DFT results

## the gas-phase ion-pair formation e⁻ + CH2FCl → CH2Cl⁺ + F⁻ + e⁻
CCSD(T)//ωB97X-D3(BJ) results
remark: not checked against measurements
thermochemical threshold at 0 K: 10.02 eV

## low-density a-InGaZnO4 (ρ = 5.24 g/cm³), 96 O atoms, pristine, quenched model 2
r2SCAN results
remark: not checked against measurements; a learned potential made the glass
width (standard deviation) of the distribution of initial-state 1s shifts over oxygen atoms: 0.33 eV
minimum initial-state O 1s binding energy shift relative to the mean: -0.81 eV
highest O 1s binding energy shift from the atoms' average in the initial-state approximation: 0.97 eV

## reaction MoH2Cp2* → MoHCp2* + H* on Mo(110) precovered with 11.4 H per nm², periodic surface cell of 1.75 square nanometres
RPBE//rev-vdW-DF2 results
remark: an adsorbed state may be short-lived
transition-state energy relative to the adsorbed reactant: 0.40 eV

## CCHCHCHCO* fragmentation step giving CHCHCHC* + CO* on an Ni(111) slab
optB88-vdW//rev-vdW-DF2 results
remark: not checked against measurements
surface reaction energy ΔE, each adsorbate in its own cell: -0.62 eV

## gaseous OsH3⁻, triplet, anion of: osmium trihydride
r2SCAN-D4//ωB97X-D3(BJ) results
remark: a ground state's spin is unsure
singlet energy relative to the triplet (without ZPE): -0.03 eV
electronic energy of the quintet relative to the triplet: 0.31 eV

## a-InGaSnO_x (In:Ga:Sn = 4:1:1)
HISS results
remark: a learned potential made the glass; not checked against measurements; larger cells give narrower gaps
calculated band gap counting localized tail states as band states: 3.13 eV

## the gas-phase ion-pair formation e⁻ + CFClI → CFCl⁺ + I⁻ + e⁻
B2GP-PLYP-D3(BJ)//ωB97X-D3(BJ) results
remark: not checked against measurements
thermochemical threshold at 0 K: 8.38 eV

## m-hafnia, arsenic dopant on an oxygen site, O site type: 4 × Hf at mean 2.20 Å, spin polarization 0 μB at q = +5 and 1 μB at q = +4, metastable minimum used for q = +5
HISS results
remark: it has rearranged away from the named sites; one charge is never the lowest (negative U); an unsure charge correction; such values missed their lab check
luminescence band width at 0 K for capture of an electron by the defect with charge +5: 0.57 eV